Computed values

Sn4Ni (No. 139) ((001) in-plane biaxial strain of -2.4%) was studied in HSE, where its mean density of states in a window of roughly ±0.2 eV centred on EF equals 0.366 states/eV per atom and its average in-plane stress (tensile positive) equals -4.598 GPa. silicon (No. 12) was studied in HSE, where its calculated minimum direct band gap equals 1.082 eV. When Si (phase not stated) is measured, the smallest direct gap is 3.4 eV (4 K). Within r²SCAN, AuAgNb (No. 194) is found to have a softest optical mode frequency at q = 0 (negative if unstable) of 57.52 cm-1. Within LDA, Sc2Mg (Cmcm) is found to have a mean density of states in a window of roughly ±0.4 eV centred on EF of 1.299 states/eV per atom. Within HSE, ZnCaBr2 (No. 166) (at the lattice parameters of CaHgBr2) is found to have a calculated VBM–CBM gap of 3.06 eV. K2AsOF5 (No. 107) was studied in GGA-PBEsol, where its cell volume per atom equals 15.7 Å³/atom. Within r2SCAN+D3(BJ)-ATM, V2InYO8 (No. 82) is found to have a cell volume per atom of 11.3 Å³/atom. SnAlAgSe4 (No. 82) was studied in GGA-PBEsol, where its cell volume per atom equals 26.2 Å³/atom. In2Ga4PAs5 (Pmm2) (-1.2% uniaxial strain along [001]) was studied in GGA-PBEsol, where its softest optical mode frequency at q = 0 (negative if unstable) equals 47.53 cm-1. WMoSc4N8 (No. 22) was studied in r²SCAN, where its calculated VBM–CBM gap equals 0.94 eV. Cs2GeCl5I (No. 107) ((110) in-plane biaxial strain of +0.75%) was studied in BEEF-vdW, where its cell volume per atom equals 36.3 Å³/atom. Within HSE, Al2GaInN4 (No. 82) is found to have a calculated minimum direct band gap of 3.325 eV.